Calculated properties

PET-OMAD-S (machine-learned potential) gives a niobium-on-hafnium substitution (NbHf) in cubic ordered Hf₀.₂₅Zr₀.₇₅C (space group #221) (on 1 of 4 sublattice sites) a substitutional energy of 0.38 eV.

PBEsol predicts that a niobium-on-rhenium substitution (NbRe) in tetragonal Re2 Ta1 (space group #139) (on 1 of 18 sublattice sites) (remark: doubtful) has a substitutional energy of -0.82 eV.

PBEsol gives N substituting for O (4-fold site) in YNbO4 (space group P2/c) (1 in 16) (remark: doubtful: it includes the strain energy of another functional's geometry) a substitutional energy of 4.80 eV.

LDA gives a chlorine-on-oxygen substitution (ClO) in cassiterite (tin dioxide) (on 1 of 16 sublattice sites) (remark: doubtful: it includes the strain energy of another functional's geometry) a substitutional energy of 3.66 eV.

r2SCAN predicts that an aluminum-on-mercury substitution (AlHg) (next to 1 Se and 3 Te) in rhombohedral ordered HgSe₀.₅Te₀.₅ (space group #160) (on 1 of 14 sublattice sites) has a substitutional energy of -0.94 eV.

PBEsol predicts that In substituting for Zn (site 3 of 3) in Mg2Zn3Te5 (space group Cm) (1 in 9) (remark: doubtful) has a substitutional energy of 0.91 eV.

PBEsol gives Sn substituting for Al in Sc3Al2N5 (space group R-3m) (1 in 8) a substitutional energy of 3.43 eV.

r2SCAN predicts that an antimony-on-sulfur substitution (SbS) (site 1 of 3) in monoclinic Pb3 S5 Sn2 (space group #12) (on 1 of 15 sublattice sites) (remark: doubtful: the cells may differ in a second way, such as a distortion that only some of them made, so their differences needn't come from the stated change) has a substitutional energy of 1.28 eV.

PET-OMAD-S (machine-learned potential) gives a bismuth-on-tellurium substitution (BiTe) in 1T-iridium ditelluride (on 1 of 18 sublattice sites) (remark: doubtful: it includes the strain energy of another functional's geometry) a substitutional energy of 0.56 eV.

SevenNet-0 (machine-learned potential) predicts that Si substituting for P in NbP (space group I41md) (1 in 18) has a substitutional energy of 0.96 eV.

PET-OMAD-S (machine-learned potential) gives Zn substituting for Mg (next to 6 Cd and 6 Mg) in Mg2Cd (space group Cmcm) (1 in 24) a substitutional energy of 0.31 eV.

BLYP predicts that a nitrogen-on-oxygen substitution (NO) in α-quartz germanium dioxide (on 1 of 18 sublattice sites) (remark: doubtful: it includes the strain energy of another functional's geometry) has a substitutional energy of 4.61 eV.

SevenNet-0 (machine-learned potential) gives a gallium-on-silicon substitution (GaSi) in zinc blende Si₀.₅Ge₀.₅ (on 1 of 16 sublattice sites) a substitutional energy of -0.05 eV.

PET-OMat-S+D3(BJ) (machine-learned potential) predicts that a chromium-on-molybdenum substitution (CrMo) in trigonal Mo1 S3 Se1 W1 (space group #156) (on 1 of 4 sublattice sites) has a substitutional energy of 0.77 eV.

MACE-MPA-0 (machine-learned potential) predicts that Ba substituting for Nd in LaNdH6 (space group R-3m) (1 in 4) has a substitutional energy of 1.01 eV.

LDA predicts that Pd substituting for Si in stishovite (SiO2) (space group P42/mnm) (1 in 8) has a substitutional energy of 7.87 eV.